Calculated properties

| Formula | Case | Method | Remark | Result |
|---|---|---|---|---|
| Mo(110) clean surface | reaction SiCl4 → SiCl3* + Cl* (dissociative adsorption), 1.12 nm² cell | r²SCAN+rVV10 | - | TS bond length of the Si–Cl bond that is cleaved 2.06 Å; ν$_{i}$(TS), lower bound 136 1/cm |
| clean Cu(111) surface | inhibitor layer of diethyl sulfide (bound by Et2S → C4H9S* + ½ H2), 1.48 nm² cell, 0.7 molecules per nm² | r²SCAN+rVV10 | - | mean surface-adsorbate C-Cu bond length 2.02 Å; mean surface-adsorbate S-Cu bond length 2.42 Å; average Bader charge on each molecule's largest adsorbed fragment -0.27 e; Δμ per cell vs. the uninhibited surface (positive for positive end outward) 0.70 e Å |
| the aqueous reaction H2O + GeF(GeH3)3 → GeH4 + GeF(OH)(GeH3)2 | undissociated molecules at 1 mol/L in pure water, no explicit solvent | r²SCAN-D4/SMD//B3LYP-D4 | checked against only a few measurements | ΔG$_{rxn}$ at 25 °C -12.2 kJ mol⁻¹ |
| amorphous In-Ga-Zn oxide (In:Ga:Zn = 1:2:1) | Zn atom (neighbours O at 1.94, 2.05, 2.07, 2.09 and 2.13 Å; nearest metal Ga at 2.83 Å), defect-free, quenched sample 2 | r²SCAN ΔSCF | not checked against measurements; a learned potential made the glass | Zn 2p core-level shift (CLS) from the mean Zn binding energy in the pristine film -0.13 eV |